DFT results

reactant complex of the gas-phase reaction HfCp2Cl2 + Si(NH2)4 → Hf(NHSi(NH2)3)CpCl2 + CpH, singlet; second reactant: a molecular model of an amino group; surface modeled: silicon nitride | ωB97X-D3(BJ) | entropy at 298 K and 1 bar relative to the separated reactants -183.4 J/(mol K) | total Hirshfeld charge on the first reactant's atoms -0.12 e
antiparallel bilayer of ZrS2 on GaSe midway between AbbA BaC and AbbA CbA stacking, stacking sequence read from the bottom up, capital letters denote anions, lattice-matched by strain | r2SCAN+rVV10 (remark: not checked against measurements) | energy relative to AbbA BaC stacking 7.69 meV per unit cell | interlayer spacing between the facing atomic planes 3.270 Å | electrostatic potential step (vacuum above minus below) -69.0 mV
AlN(10-10), with one NH2 on each top Al and one H on each top N, band of the antisymmetric Si-C stretch of CH3 bonded to Si (mixed with the rock of CH3 bonded to Si; one mode per cell) at the reacting site after the step N-H* + SiMe3(NMe2) → N-SiMe3* + HNMe2, 0.9 nm² cell | PBEsol (remark: the product may have lower forms) | mean length of the stretching bonds 1.879 Å
hcp Ru(0001) / 1 atomic plane of bcc Ta(110) / hcp Ru(0001) junction, bottom-up layer order, 11:9:11 surface meshes in the common cell, largest strain 0.1%, in-plane misorientation of close-packed rows 5° between layers 1 and 2 and 5° between layers 2 and 3 | r2SCAN (remark: an idealized interface) | interlayer spacing (between the Ta and the upper Ru) 2.24 Å | shortest Ta-Ru distance (between the Ta and the upper Ru) 2.56 Å
amorphous Si₃N₄ with 4.3×10¹⁴ cm⁻² NH₂ and 4.3×10¹⁴ cm⁻² NH, reaction CF3C2H4SH → C3H4F3S* + H* (by S-H scission, opening one of the surface's Si-N bonds), 1.16 nm² supercell | r2SCAN+rVV10 (remark: not checked against measurements; its edge-sharing tetrahedra may be unusually reactive; one patch of a glass that a learned potential made; the slab has a lower form) | reaction energy (from the separated reactants to the adsorbed products) -0.59 eV
the gas-phase addition RuOF4 + NH3 → Ru(NH2)(OH)F4 | ωB97X-D3(BJ) (remark: spin-contaminated) | H-N distance (broken bond, in the product) 3.35 Å | H-N Mayer bond order (broken bond, in the product) 0.00 | Ru-N distance (new bond in the product) 2.03 Å | Ru-N Mayer bond order (new bond in the product) 0.67 | H-O distance (new bond in the product) 0.97 Å | H-O Mayer bond order (new bond in the product) 0.93
amorphous phase of In-Ga-Zn-O with 5:1:3 cation stoichiometry, O atom (bonded to 2 In, 1 Ga and 1 Zn at 1.98 to 2.18 Å), quenched sample no. 3, free of defects | r2SCAN with semicore states (remark: such values missed their lab check; a learned potential made the glass) | quadrupole coupling C_Q of ¹⁷O 1.67 MHz
formation of Sn(SiCl₃)Cl₃ from SnCl₄ and SiCl₂ via gas-phase insertion | r2SCAN-D4//ωB97X-D3(BJ) | reaction enthalpy at 298 K -197.9 kJ/mol
OH-terminated amorphous HfO₂ (6.7 OH nm⁻²), reaction O-H* + HfCl4 → O-HfCl3* + HCl at a full inhibitor layer of butylphosphonic acid (bound by BuPO3H2 + OH* → PC4H10O3* + H2O; 3.3 per nm²), less one molecule per cell,, 1.19 nm² supercell | r2SCAN+rVV10 (remark: an unconfirmed saddle; one patch of a glass that a learned potential made) | Bader charge of the reacting O atom at the transition state -1.30 e | Bader charge of the reacting H atom at the transition state 0.37 e | Bader charge of the reacting Hf atom at the transition state 2.64 e | Bader charge of the reacting Cl atom at the transition state -0.38 e
reaction MoCpN(CO)* → MoCpN* + CO* on Mo(110) | harmonic transition-state theory on rev-vdW-DF2 (remark: this method missed its lab check on barriers) | log10 of the forward rate constant in s⁻¹ (200 °C) 4.5 | log10 of the forward rate constant in s⁻¹ (300 °C) 6.0 | log10 of the forward rate constant in s⁻¹ (400 °C) 7.1 | log10 of the backward rate constant in s⁻¹ (300 °C, per site at unit coverages) 11.0
amorphous indium-gallium oxide (1:1 In:Ga), Ga atom (bonded to 4 O; 2.78 Å from the defect) at interstitial H (charge -1; as a hydroxyl; nearest metals Ga at 2.4 Å, Ga at 2.5 Å, Ga at 2.5 Å, Ga at 2.8 Å and In at 2.9 Å) | r2SCAN (remark: such values missed their lab check; a learned potential made the glass; it may ionize in a larger cell; metals trap two of the electrons, and in HSE06 such forms are almost never as stable as charge +1; includes a lasting rearrangement of the glass) | quadrupole coupling C_Q of ⁷¹Ga -25.6 MHz | field-gradient asymmetry η 0.81
tetragonal germania, silicon-for-germanium substitution (Si(Ge)), zero net charge | r2SCAN | on-site force constant of Si (softest direction) 17.7 eV/Å² | on-site force constant of Si (intermediate direction) 24.5 eV/Å² | on-site force constant of Si (stiffest direction) 33.4 eV/Å²
amorphous In-Ga-Zn oxide (In:Ga:Zn = 2:1:1), O atom (neighbours Ga at 1.88 Å (which has 3 O), Ga at 2.03 Å (5 O), Zn at 2.18 Å (3 O), In at 2.23 Å (5 O); 2.46 Å from the defect) at an O vacancy holding one H (charge -1; as H on metal; the missing O was bonded to 2 Ga and 1 Zn; nearest metals Ga at 1.7 Å, Ga at 1.9 Å, Zn at 2.4 Å, Ga at 2.6 Å and Ga at 3.7 Å) | HSE06 on r2SCAN geometries (remark: such values missed their lab check; a learned potential made the glass; the structure isn't a minimum in HSE06; metals trap two of the electrons, and in HSE06 such forms are almost never as stable as charge +1) | quadrupole coupling C_Q of ¹⁷O -2.95 MHz | field-gradient asymmetry η 0.88
*AlFI → *AlI + *F on the Al/Ni-terminated NiAl(110) facet | optB88-vdW//rev-vdW-DF2 (remark: this method puts whole depositions too far uphill) | reaction energy (each species adsorbed separately) 0.73 eV
amorphous gallium-zinc oxide (1:1 Ga:Zn), Ga atom (bonded to 4 O at 1.79 to 1.85 Å), quenched sample no. 2, free of defects | HSE06 on r2SCAN geometries (remark: such values missed their lab check; a learned potential made the glass) | quadrupole coupling C_Q of ⁷¹Ga -16.7 MHz
rhodium metal (Fm3̄m), free-standing (111) slab, 0.66 nm thick,, thickness: 3 atomic layers, top-side adsorbate: ordered F at 8 atoms/nm², temperature: 300 K, transport direction: [101̄] | PBEsol on rescaled r2SCAN geometries (remark: not checked against measurements) | ballistic conductance per width (Fermi level shifted by -0.2 eV) 14.5 G₀/nm | ballistic conductance per width (Fermi level shifted by -0.1 eV) 14.9 G₀/nm | ballistic conductance per width (Fermi level shifted by +0.1 eV) 12.8 G₀/nm | ballistic conductance per width (Fermi level shifted by +0.2 eV) 13.6 G₀/nm